| Formula | Space group | System | Functional | Remark | Result |
|---|---|---|---|---|---|
| pyrite-type nickel diphosphide | - | (110) surface plane, spin-unpolarized | DFT-LDA | - | specific surface energy 1.86 J m⁻² |
| Y₃SiN₄H | I4/mcm, No. 140 | (112) surface plane | r2SCAN meta-GGA | - | specific surface energy 1.51 J m⁻² |
| Zn₂ScTi₂TaO₁₀ | Pbcm, No. 57 | - | r2SCAN meta-GGA | - | heat of formation -2.93 eV/atom |
| Ba2H3(OH) | P21/m | (100) surface | r²SCAN+rVV10 | - | ionization potential 4.38 eV |
| Hf₁₂C₈As₅ | P6̄m2, No. 187 | - | r2SCAN meta-GGA | - | magnetization M 0.00 μ_B/atom |
| BaPbIn2Ge8N14 | P3 | - | r2SCAN meta-GGA | - | theoretical lowest direct bandgap 2.14 eV |
| W-Fe-Ga compound W₂Fe₇Ga₃ | Immm, No. 71 | - | r2SCAN meta-GGA | - | heat of formation 0.03 eV/atom |
| strontium platinum titanium oxide Sr₆PtTi₅O₁₈ | P3̄, No. 147 | - | r2SCAN meta-GGA | - | magnetization M 0.00 μ_B/atom |
| potassium nickel indium antimonide K₂Ni₉In₇Sb₄ | R3̄m, No. 166 | - | r²SCAN+rVV10 | - | cell volume per atom 19.9 A^3/atom |
| CsSr₂LaRu₈As₈ | P4/mmm, No. 123 | - | r2SCAN meta-GGA | - | rigidity modulus 40 GPa; Young's modulus 101 GPa |
| Mo4C3 | P63/mmc | (0001) surface | r2SCAN meta-GGA | - | work function 4.72 eV |
| Dy₂O₃ (dysprosium oxide) | P3̄m1, No. 164 | - | DD-r²SCANH | 4f levels left out | DD-r2SCANH minimum direct gap minus fundamental gap 0.32 eV |
| cesium barium iridium silicide CsBa₂Ir₂Si₇ | Cmcm, No. 63 | - | DFT (PBEsol) | - | ρ_calc 6.34 g/cc; density of states at the Fermi energy 0.36 per eV per atom |
| strontium hafnium vanadium oxide Sr₄HfV₃O₁₂ | Im3̄m, No. 229 | - | r²SCAN+U | - | theoretical bandgap energy 0.96 eV |
| LaSc(BO₃)₂ | P2₁/m, No. 11 | - | r2SCAN meta-GGA | - | high-frequency dielectric constant ε∞ 3.77; lowest zone-centre optical mode frequency -54 cm⁻¹; top of the phonon spectrum at Γ with the LO–TO correction applied 1474 cm⁻¹ |
| lithium magnesium aluminum oxide LiMg₂AlO₄ | Pmc2₁, No. 26 | - | r2SCAN meta-GGA | - | heat of formation -2.89 eV/atom |
| Li₂AgSbS₄ | I4̄2m, No. 121 | (112) surface plane | r2SCAN meta-GGA | - | specific surface energy 0.44 J m⁻² |
| yttrium niobium oxide Y₃NbO₇ | C222₁, No. 20 | - | HSE06 hybrid DFT | - | theoretical lowest direct bandgap 4.66 eV |
| NiAs-type magnesium telluride | P6₃/mmc, No. 194 | (101̄2) surface plane | r²SCAN+rVV10 | - | specific surface energy 0.55 J m⁻² |
| Ag₂BeSiO₄ | Pc, No. 7 | - | HSE06 hybrid DFT | - | theoretical lowest direct bandgap 2.82 eV; theoretical band-gap energy (incl. SOC) 2.57 eV |
| molybdenum manganese silicide Mo₃MnSi₈ | C2/m, No. 12 | interstitial H atom (Hᵢ) | r2SCAN meta-GGA | - | E_bind (single H interstitial) -1.35 eV; ΔV on adding one H atom 5.1 Å³; M_tot(host cell + one H atom) − M_tot(host cell) 0.20 μB |
| barium lanthanum oxide Ba₃La₄O₉ | R3, No. 146 | (101̄7) surface plane | r2SCAN meta-GGA | - | specific surface energy 0.75 J m⁻² |
| Fe-Be-Al compound Fe₇Be₆Al | P4/mmm, No. 123 | - | r2SCAN meta-GGA | - | bulk modulus B0 153 GPa |
| BeAl₆As₄Se₄ | F4̄3m, No. 216 | - | r²SCAN+rVV10 | - | heat of formation -0.77 eV/atom |